Computed values

When a free-standing (10-11) film of 8 cation layers cut from hexagonal (P-3m1) La2O3 (clean slab, indexed to a 3.9 × 3.9 × 6.1 Å bulk cell) is calculated with r2SCAN+rVV10 (remark: not checked against measurements), the mean cation Bader charge in cation layer 1 (counted from the surface, mean of both faces) is 2.01 e, the mean cation Bader charge in cation layer 2 (counted from the surface, mean of both faces) is 2.08 e, the mean cation Bader charge in cation layer 3 (counted from the surface, mean of both faces) is 2.07 e and the mean cation Bader charge in cation layer 4 (counted from the surface, mean of both faces) is 2.08 e. We ran ωB97M-V//ωB97X-D3(BJ) on gaseous GaF2(NH2) (name: amidodifluorogallium) and found that its Ga 4s share of the extra electron's orbital in the relaxed anion is 37 %, its Ga 4p share of the extra electron's orbital in the relaxed anion is 23 %, its N 2p share of the extra electron's orbital in the relaxed anion is 16 %, its F 2p share of the extra electron's orbital in the relaxed anion is 11 %, its share of the extra electron's orbital in the relaxed anion that lies outside the free atoms' occupied shells is 11 % and its root-mean-square radius of the extra electron's orbital in the relaxed anion is 2.0 Å. We ran r2SCAN meta-GGA on Be on Si's site in 4H-SiC (space group P63mc) (on the 2b site with 4 C neighbours at a mean 1.89 Å) and found that its Bader charge of the Be atom (defect charge -2) is 1.67 e. We ran r2SCAN meta-GGA on Mg on Ga's site in zinc-blende GaSb (space group F-43m) (charge -1) and found that its on-site force constant of Mg (in any direction) is 6.3 eV/Å². When gaseous GeI4⁻ (doublet, anion of: germanium tetraiodide) is calculated with ωB97X-D3(BJ), the Hirshfeld charge on the Ge atom is 0.12 e, the Hirshfeld charge on each I atom is -0.28 e, the Hirshfeld spin population on the Ge atom is 0.17 and the Hirshfeld spin population on each I atom is 0.20. When MoO2Br2 adsorbed on Cu2O(100) with 5.6 bridging OH per nm² (a model of copper's native oxide) (1.43 nm² cell, gas at 10 Pa) is calculated with transition-state theory on r2SCAN+rVV10 (remark: not checked against measurements; an electron probably moves on adsorption), the log10 of the equilibrium fractional coverage by the intact molecule, ignoring reactions (250 °C) is -0.4. When gaseous Fe(CO)⁺ (quartet, cation of: carbonyliron) is calculated with ωB97X-D3(BJ), the Fe-C distance is 1.935 Å. When the vapor-phase elimination of atomic F from MnF3 to give MnF2 is calculated with PBE0-D3(BJ)//ωB97X-D3(BJ) (remark: not checked against measurements), the bond dissociation energy at 0 K is 3.10 eV. We ran ωB97M(2)//PBE0-D3(BJ) on the gas-phase reaction MgBr2 + H2O → MgBr(OH) + HBr (remark: not checked against measurements) and found that its reaction enthalpy at 298 K is 83.4 kJ/mol. We ran r2SCAN meta-GGA on an O atom (bonded to 2 In and 1 Ga; 3.82 Å from the defect) at an O vacancy holding one H (charge -1; as H on metal; the missing O was bonded to 2 In and 1 Zn; nearest metals In at 1.6 Å, In at 2.1 Å, In at 2.2 Å, Zn at 2.6 Å and Zn at 3.1 Å) in amorphous In-Ga-Zn oxide (In:Ga:Zn = 3:1:1) (remark: such values missed their lab check; a learned potential made the glass; it may ionize in a larger cell; metals trap two of the electrons, and in HSE06 such forms are almost never as stable as charge +1) and found that its quadrupole coupling C_Q of ¹⁷O is 5.43 MHz and its field-gradient asymmetry η is 0.59. When the germanium–strontium neutral-atom pair in isolation (lowest state found, E(AB) − E(A) − E(B)) is calculated with scalar-relativistic ωB97M-V (remark: not checked against measurements), the interaction energy (1.3 Å apart) is 45.29 eV, the interaction energy (1.4 Å apart) is 30.67 eV, the interaction energy (1.5 Å apart) is 20.87 eV, the interaction energy (1.6 Å apart) is 14.27 eV, the interaction energy (1.8 Å apart) is 6.731 eV and the interaction energy (2 Å apart) is 3.189 eV. When the gas-phase reaction ZrMe(NMe2)3 → Zr(NMe2)3 + Me is calculated with ωB97M-V//PBE0-D3(BJ) (remark: not checked against measurements), the bond dissociation enthalpy at 298 K is 314.2 kJ/mol, the Gibbs energy of reaction at 298 K and 1 bar is 269 kJ/mol, the Gibbs energy of reaction at 500 K and 1 bar is 238 kJ/mol and the Gibbs energy of reaction at 700 K and 1 bar is 206 kJ/mol. When the transition state for the gas-phase ligand-exchange reaction IrF6 + Al(C2H5)3 → Ir(C2H5)F5 + Al(C2H5)2F (quartet path, step 1 of 2) is calculated with ωB97X-D3(BJ), the Ir-F distance (bond that the reaction breaks) is 2.01 Å, the Ir-F Mayer bond order (bond that the reaction breaks) is 0.40, the Al-C distance (bond that the reaction breaks) is 2.29 Å, the Al-C Mayer bond order (bond that the reaction breaks) is 0.52, the Ir-C distance (bond that the reaction forms) is 4.32 Å and the Ir-C Mayer bond order (bond that the reaction forms) is 0.00. We ran LC-ωPBE-D3(BJ)/SMD//B3LYP-D4 on the aqueous cleavage of the Si-F bond of Si(OSiH3)(OH)2-F (a cluster model of fluorinated SiO2) by water (microsolvated by 3 additional waters, in pure water, associative channel) (remark: this method missed its lab check) and found that its Gibbs energy of the reactant complex relative to the separated reactants (25 °C) is 10.3 kJ/mol, its Gibbs energy of the first transition state relative to the separated reactants (Si-O forms, 25 °C) is 38.8 kJ/mol, its Gibbs energy of the first intermediate relative to the separated reactants (adduct, 25 °C) is 28.6 kJ/mol, its Gibbs energy of the second transition state relative to the separated reactants (H transfer, 25 °C) is 47.4 kJ/mol, its Gibbs energy of the second intermediate relative to the separated reactants (adduct, 25 °C) is 46.8 kJ/mol and its Gibbs energy of the third transition state relative to the separated reactants (Si-F breaks, 25 °C) is 73.6 kJ/mol. When an O atom (neighbours Zn at 1.88 Å (which has 4 O), In at 2.15 Å (5 O), In at 2.19 Å (5 O)) in amorphous In-Ga-Zn-O (In:Ga:Zn = 2:1:1) (pristine, quenched model 4, 1 eV broadening, energies calibrated against the measured ZnO peak) is calculated with LAK with a full core hole on r2SCAN geometries (remark: such values missed their lab check; a learned potential made the glass), the onset of the O K-edge absorption (where the cross-section reaches 0.25 Mb) is 531.29 eV, the centroid of the O K-edge absorption (over 528 to 548 eV) is 538.10 eV, the peak energy of the O K-edge absorption (1st of 4 peaks) is 533.2 eV, the peak energy of the O K-edge absorption (2nd of 4 peaks) is 535.7 eV, the peak energy of the O K-edge absorption (3rd of 4 peaks) is 541.0 eV and the peak energy of the O K-edge absorption (4th of 4 peaks) is 543.3 eV. When a surface N atom (bonded to 2 H and Al, and to Hf of the adsorbate; 0.1 Å above the adsorbate-free surface's top heavy atom; one of 2 alike) beside intact adsorbed HfCl4 on NH2/H-terminated AlN(10-10) (one NH2 on each top-layer Al, one H on each top-layer N) (θ = 1.08 nm⁻²) is calculated with PBEsol ΔSCF on r2SCAN+rVV10 geometries (remark: its lab check passed, but had no case like this), the core-level N 1s binding energy (from the vacuum level of the adsorbate-free surface, calibrated to one measured line) is 402.59 eV and the core-level N 1s binding-energy shift (relative to the substrate's own line) is 1.65 eV. We ran HSE06 on r2SCAN geometries on an In atom (bonded to 6 O; 3.41 Å from the defect) at interstitial H (charge -1; as a hydroxyl; nearest metals Zn at 2.3 Å, In at 2.5 Å, In at 2.8 Å, Zn at 2.8 Å and Ga at 3.1 Å) in amorphous In-Ga-Zn-O (In:Ga:Zn = 1:1:2) (remark: such values missed their lab check, which had only other elements; a learned potential made the glass; it may ionize in a larger cell; metals trap two of the electrons, and in HSE06 such forms are almost never as stable as charge +1; includes a lasting rearrangement of the glass) and found that its quadrupole coupling C_Q of ¹¹⁵In is 153 MHz. When a surface Mo atom (bonded to O and 10 Mo, and to C of the adsorbate; 1.1 Å below the adsorbate-free surface's top heavy atom) beside intact adsorbed MeCHO on Mo(110), with half a layer of O in threefold hollows (2×1) (coverage 0.89 per nm²) is calculated with PBEsol ΔSCF on r2SCAN+rVV10 geometries, the core-level Mo 3d5/2 binding energy (from the Fermi level, calibrated to one measured line) is 228.10 eV and the core-level Mo 3d5/2 binding-energy shift (relative to the substrate's own line) is 0.21 eV. When an ordered monolayer of the phosphonic acid C11H25O3P (R-PO(OH)2 → RPO3H* + H*, R = undecyl, H* on a surface anion) on pristine m-HfO2(-111) is calculated with r2SCAN+rVV10 on rev-vdW-DF2 geometries (remark: this kind of calculation missed its lab check; at one density or more, a proton has passed between the heads, so the equation gives their average form; at one density or more, protons moved, so the layer isn't quite the equation's product), the packing density with the lowest energy per molecule (out of 2.29 and 4.58) is 2.29 molecules/nm². When wurtzite GaN with Be on 25% of the cation sites and Si on 25% of the cation sites (stress-free, one quasi-random Ga24Be12Si12N48 cell) is calculated with r2SCAN+rVV10, the mean Born effective charge of N (perpendicular to c) is -2.55 e and the mean Born effective charge of N (along c) is -2.67 e. We ran optB88-vdW//rev-vdW-DF2 on SiF4* -> SiF3* + F* on RhSi(011) with the MnP structure, Si-terminated, in the b < a < c setting (remark: the same calculation in rev-vdW-DF2 missed its lab check) and found that its activation barrier from the adsorbed reactant is 0.74 eV and its energy of the transition state relative to the gas-phase reactant is 0.42 eV. When a C atom (in C2H5; bonded to 2 H and C, and to Si of the surface) of reacted GaEt3 (split into C4H10Ga (on Si and Ti) and C2H5 (on Si and Ti)) on clean C54-TiSi2(001) slab (θ = 0.64 nm⁻²) is calculated with PBEsol ΔSCF on r2SCAN+rVV10 geometries (remark: its lab check passed, but had no case like this; the thin slab distorts; the surface is metastable, as it has a lower form; other products may be lower), the core-level C 1s binding energy (from the Fermi level, calibrated to one measured line) is 284.32 eV. When an In atom (neighbours O at 2.10, 2.17, 2.24, 2.24, 2.25 and 2.40 Å; nearest metal Ga at 3.06 Å; 4.6 Å from the defect) at an O vacancy (charge +1; the missing O was bonded to 3 In and 1 Ga; nearest metals Ga at 1.8 Å, In at 2.3 Å, In at 2.6 Å, In at 2.7 Å and In at 3.7 Å) in amorphous In-Ga-Zn-O (In:Ga:Zn = 3:2:1) is calculated with HSE06 on r2SCAN geometries (remark: a learned potential made the glass; this form is never the stable one in HSE06), the net s spin on the atom (in its PAW sphere) is 0.003 electrons, the net p spin on the atom (in its PAW sphere) is 0.001 electrons and the net d spin on the atom (in its PAW sphere) is 0.000 electrons. When S on P's site in zinc-blende InP (space group F-43m) (charge +1, no free-carrier scattering, 1e20 defects/cm³) is calculated with HSE06 (partly with r2SCAN force constants) + T-matrix and Boltzmann transport (remark: the same calculation in r2SCAN missed its lab check on dopants that give free carriers; the defect's scattering is probably a little low), the mean phonon-defect scattering rate (0.5 THz) is 0.0027 ns⁻¹, the mean phonon-defect scattering rate (1 THz) is 0.091 ns⁻¹, the mean phonon-defect scattering rate (1.5 THz) is 2.0 ns⁻¹, the mean phonon-defect scattering rate (2 THz) is 12 ns⁻¹ and the mean phonon-defect scattering rate (3 THz) is 4.1 ns⁻¹. When a Zn atom (bonded to 4 O; 2.60 Å from the defect) at interstitial H (charge -1; as a hydroxyl; nearest metals Zn at 2.3 Å, Ga at 2.4 Å, Zn at 2.6 Å, Ga at 2.7 Å and Zn at 2.7 Å) in amorphous InGaZnO4 is calculated with HSE06 on r2SCAN geometries (remark: such values missed their lab check; a learned potential made the glass; the structure isn't a minimum in HSE06; it may ionize in a larger cell; metals trap two of the electrons, and in HSE06 such forms are almost never as stable as charge +1; includes a lasting rearrangement of the glass), the quadrupole coupling C_Q of ⁶⁷Zn is 18.2 MHz. We ran transition-state theory with Eckart tunneling on PW6B95-D3(BJ)//ωB97X-D3(BJ) on Ir(CH2CHCH2)(CO)3 + N2H4 → Ir(NH2NH)(CO)3 + CH3CHCH2 (gas-phase protonolysis) (remark: the same calculation in ωB97M-V missed its lab check on rates) and found that its log10 of the rate constant in cm³ molecule⁻¹ s⁻¹ (100 °C, high-pressure limit) is -24.2, its log10 of the rate constant in cm³ molecule⁻¹ s⁻¹ (200 °C, high-pressure limit) is -22.3, its log10 of the rate constant in cm³ molecule⁻¹ s⁻¹ (300 °C, high-pressure limit) is -20.9 and its log10 of the rate constant in cm³ molecule⁻¹ s⁻¹ (400 °C, high-pressure limit) is -20.0. We ran RPBE on Mn diffusion along the coincidence interface of Cu(111) with β-Si3N4(0001) (matched at 9:1 surface cells, rotated by 0°, Si3N4 strained by -0.3% and -0.3%) (remark: the same calculation in r2SCAN missed its lab check; an idealized interface) and found that its migration barrier of the pair of substitutional Mn and a vacancy on Cu sites (along [-101]) is 1.10 eV, its migration barrier of the pair of substitutional Mn and a vacancy on Cu sites (along [1-21]) is 1.10 eV, its migration barrier of the Mn interstitial or interstitialcy (along [-101]) is 1.41 eV and its migration barrier of the Mn interstitial or interstitialcy (along [1-21]) is 1.41 eV. When B on Si's site in Si2N2O (space group Cmc21) (charge +1, spin 1, about C1 symmetry, nucleus: N with 1 B at 1.63 Å and 2 Si at 1.82 Å, with the most spin) is calculated with HSE06 hybrid DFT, the net p spin on the atom (in its PAW sphere) is 0.531 electrons. We ran r2SCAN with semicore states on an O atom (bonded to 4 In at 2.10 to 2.23 Å) (the lower in coupling of 2 such) in amorphous In2O3 (defect-free, quenched sample 2) (remark: such values missed their lab check; a learned potential made the glass) and found that its quadrupole coupling C_Q of ¹⁷O is -2.89 MHz. When gaseous ZnCl2(NHMe2)⁺ (doublet, in loosely held pieces, cation of: dichloro(dimethylamine)zinc) is calculated with ωB97X-D3(BJ), the shortest Zn-Cl distance is 2.064 Å and the Zn-N distance is 4.931 Å. We ran r2SCAN-D4//PBE0-D3(BJ) on gaseous NiCl2 (10 Pa in 100 Pa of N2) (remark: not checked against measurements; a ground state's spin is unsure) and found that its log10 of the equilibrium fraction of formula units that are monomers (100 °C) is -3.4, its log10 of the equilibrium fraction of formula units that are monomers (200 °C) is -1.5, its log10 of the equilibrium fraction of formula units that are monomers (300 °C) is -0.3 and its log10 of the equilibrium fraction of formula units that are monomers (400 °C) is 0.0. We ran RPBE on rescaled rev-vdW-DF2 geometries on C in place of one N atom 0.8 Å below the N-terminated ε-TaN(10-11) surface (remark: the same calculation in rev-vdW-DF2 missed its lab check on pure metals) and found that its substitution energy (C taken from gaseous CH4 minus 2 H2, N returned to gaseous NH3 minus 3/2 H2) is 2.02 eV.